{"compound": "a-Ga-Zn-O (cation ratio Ga:Zn = 2:1)", "system": "Ga atom (neighbours O at 1.85, 1.86 and 1.91 Å; H at 1.54 Å; nearest metal Zn at 3.04 Å; 1.54 Å from the defect) at interstitial H (charge -1; as H on metal; nearest metals Ga at 1.5 Å, Zn at 2.2 Å, Ga at 2.7 Å, Ga at 3.2 Å and Zn at 3.7 Å)", "method": "HSE06 on r2SCAN geometries", "remark": "such values missed their lab check; a learned potential made the glass; usually not the lowest form at this charge; the sign means little, as η is near 1", "gallium-71 quadrupolar coupling C_Q [MHz]": 27.1, "asymmetry ηQ of the quadrupole coupling tensor": 0.98}
{"compound": "uncoated RuAl(110) substrate", "system": "ordered monolayer of the phosphonic acid C6H6F9O3P (R-PO(OH)2 → RPO3H* + ½ H2, R = 1H,1H,2H,2H-perfluorohexyl), 2.66 molecules per nm², 1 per cell", "method": "rev-vdW-DF2", "remark": "r2SCAN+rVV10's magnetism here may be an artefact", "total number of gauche linkages in the tails [per cell]": 0, "average number of bonds to the surface [per molecule]": 2, "mean bond length between adsorbate O and surface Al [Å]": 1.90}
{"compound": "amorphous multicomponent oxide with In, Ga and Zn cations in a mole ratio of 5:1:3", "system": "In atom (bonded to 5 O; 2.51 Å from the defect) at two interstitial H from a split H2 (charge 0; as one H on metal and a hydroxyl; the metals nearest to either H are Zn at 1.7 Å, Zn at 2.0 Å, In at 2.5 Å, In at 2.6 Å and In at 2.6 Å)", "method": "LAK on r2SCAN geometries", "remark": "such values missed their lab check, which had only other elements; a learned potential made the glass; the sign means little, as η is near 1", "QCC C_Q for In-115 [MHz]": 220}
{"compound": "Al(NMe2)3 adsorbed on Si(111), with one H on each top Si atom", "system": "coverage 0.87 per nm², intact", "method": "ωB97M-V//r2SCAN+rVV10", "remark": "not checked against measurements; counts from the monomer, though the vapour can be largely dimers", "adsorption energy E_ads (negative = exothermic) [eV]": -0.74}
{"compound": "(101) face of α-cristobalite (SiO₂) bearing 4.9 single silanols (≡Si–OH) per square nanometre", "system": "reaction O-GaEt2* + H2O2 → O-GaEt(OEt)* + H2O (oxidant's insertion; following O-H* + GaEt3 → O-GaEt2* + C2H6; the grafted Ga is bonded to one O and one OH of the surface), 1.63 nm² cell", "method": "RPBE//r2SCAN+rVV10", "remark": "not checked against measurements", "reactant Ead (negative for exothermic adsorption) [eV]": -0.26, "net energy change from isolated reactants to isolated products [eV]": -3.29, "net energy change from isolated reactants to isolated products at the most favorable site examined [eV]": -3.56, "net energy change for adsorption plus surface reaction, starting from separated reactants and excluding product desorption [eV]": -3.29, "ΔE_des (gaseous product) [eV]": 0.00}
{"compound": "ZnSe (F-43m) with 6.25% of the Se atoms replaced by N (1.4×10²¹ cm⁻³)", "system": "periodic array of neutral dopants, at the undoped r2SCAN lattice, no spin-orbit coupling", "method": "r²SCAN", "remark": "not checked against measurements", "hole Fermi energy measured down from the top of the valence band [eV]": 0.205, "distance of the Fermi level below the bottom of the conduction band [eV]": 1.807}
{"compound": "gaseous IrCp(CO)(N2)", "system": "name: carbonyl(cyclopentadienyl)(dinitrogen)iridium", "method": "binary-encounter-Bethe (BEB) theory on G0W0 levels//ωB97X-D3(BJ)", "remark": "not checked against measurements", "Maxwellian-averaged ionization rate coefficient at an electron temperature of 2 eV [m³/s]": 1.5e-15, "Maxwellian-averaged ionization rate coefficient at an electron temperature of 3 eV [m³/s]": 8.3e-15, "Maxwellian-averaged ionization rate coefficient at an electron temperature of 5 eV [m³/s]": 4.2e-14, "Maxwellian-averaged ionization rate coefficient at an electron temperature of 10 eV [m³/s]": 1.9e-13}
{"compound": "MgZnSe2", "space_group": "P-4m2", "system": "Bi on Se's site, an ordered alloy", "method": "HSE06", "minimum Bi–Se interatomic distance in charge state +3 [Å]": 2.76, "off-center displacement of Bi (charge state +3) [Å]": 1.19, "minimum Bi–Zn interatomic distance in charge state +1 [Å]": 2.68, "off-center displacement of Bi (charge state +1) [Å]": 0.49, "minimum Bi–Zn interatomic distance in charge state -1 [Å]": 2.56, "off-center displacement of Bi (charge state -1) [Å]": 0.10}
{"compound": "α-aluminium oxide", "space_group": "R-3c", "system": "Ni-for-Al substitution, net spin 1 μB at charge 0 and 2 μB at charge -1", "method": "HISS", "remark": "such values missed their lab check", "photoluminescence linewidth at 0 K for recombination of a conduction-band electron with the defect in charge state 0 [eV]": 0.83, "0 K emission peak width (FWHM) for capture of a VBM hole by the -1 charge state [eV]": 0.70}
{"compound": "loss of one H atom from adsorbed Ir(CH₂CHCH₂)(CO)₃ to the Ir(211) surface, leaving Ir(CH₂CHCH)(CO)₃* and H*, at a CO precoverage of 7.7 per nm²", "system": "1.82 nm² cell", "method": "optB88-vdW//rev-vdW-DF2", "remark": "the same calculation in rev-vdW-DF2 missed its lab check on clean surfaces' barriers; only an estimate, as no saddle converged; it binds differently on the clean surface", "change in transition-state energy from the clean surface, with both energies relative to the gas [eV]": 1.42}
{"compound": "monoclinic zirconium oxide", "space_group": "P2₁/c", "system": "N interstitial, net spin 0 μB at charge +3 and 1 μB at charge +2", "method": "DD-r2SCAN", "remark": "such values missed their lab check", "E_rel (q = +3, from the q = +2 geometry) [eV]": 1.31, "Huang-Rhys parameter for charge state +3, from the relaxed geometry of charge state +2": 25, "effective vibrational energy ħΩ of the charge +3 state along the +3/+2 configuration coordinate [meV]": 48, "E_rel (q = +2, from the q = +3 geometry) [eV]": 1.41, "Huang-Rhys parameter for charge state +2, from the relaxed geometry of charge state +3": 28, "effective vibrational energy ħΩ of the charge +2 state along the +3/+2 configuration coordinate [meV]": 47}
{"compound": "monoclinic HfO2(010) between TiN(001) electrodes", "system": "interstitial O (4.1 Å into the monoclinic HfO2(010) from the electrode's outer plane; nearest its centre are O at 0.0 Å, Hf at 1.9 Å and Hf at 2.0 Å) in a stack", "method": "PBEsol on r2SCAN geometries", "remark": "atoms' shifts narrowly missed their lab check; one small model of the interface; the stack has a lower, rebuilt form; includes a wider rearrangement of the stack; atoms move off their sites", "defect-induced Hf 4f XPS binding energy shift in the initial-state approximation for the one atom of the lower-valued of 2 types located 3.5 Å from the center of the defect [eV]": -0.56, "defect-induced Hf 4f core-level binding energy shift (initial-state approximation, single atom at 3.5 Å from the defect centre, higher-valued of 2 groups there) [eV]": -0.07, "defect-induced O 1s XPS binding energy shift in the initial-state approximation for the one atom of the lower-valued of 2 types located 3.7 Å from the center of the defect [eV]": -0.47, "defect-induced O 1s core-level binding energy shift (initial-state approximation, single atom at 3.7 Å from the defect centre, higher-valued of 2 groups there) [eV]": -0.13}
{"compound": "a-InGaZnO₄ with 6.9 surface OH sites per nm²", "system": "band of the Zr-Cl stretch of Cl bonded to Zr (one mode per cell) at the reacting site before the step O-ZrCl3* + H2O → O-ZrCl2(OH)* + HCl (earlier: ZrCl4 binds at O-H and loses Cl as HCl), 1.2 nm² cell", "method": "PBEsol", "remark": "one small patch, and a learned potential made the glass; other bonds also changed, which the equation doesn't show", "average length of the stretching bonds [Å]": 2.340}
{"compound": "substrate-free HfO₂ film with a thickness of 6 cation layers, cut parallel to the (010) plane of the polar Pca21 crystal", "system": "polar axis c, 2×1 cell, bare, doped with 1 Al for Hf and 1 interstitial H per 53 Å² cell, dopants in the second cation layer at the face with the higher vacuum level before doping", "method": "r2SCAN+rVV10", "remark": "this method missed its lab check", "energy change on moving Al from the slab center to the given site (negative if downhill) [eV per Al]": -0.871}
{"compound": "3C-carborundum", "system": "C-on-Si antisite adjacent to a Si vacancy, 3C polytype, charge -1, Cs symmetry, local vibrational mode: the 3rd highest of 3, mostly of atoms other than the defect's C, in a phonon gap", "method": "PBEsol at r2SCAN's lattice", "remark": "its lab check passed, but had no case like this", "harmonic wavenumber ν̃ [cm^-1]": 681}
{"compound": "amorphous Si2N2O", "system": "reaction Si-N + CH3OH → Si-OCH3 + H-N of one molecule with one Si-N bond, at one 1.69 Å bond picked as typical, with the attacked Si bonded to 1 O and 3 N, and the leaving N to 3 Si at angles of 90° and 156° to the bond", "method": "r2SCAN on r2SCAN+rVV10 geometries", "remark": "the same calculation in r2SCAN+rVV10 missed its lab check on reaction energies; a learned potential made the glass; other bonds change too; the attacked bond doesn't fully break", "product-state energy with the free molecule plus empty glass as the zero of energy (negative = more stable) [eV]": 3.15}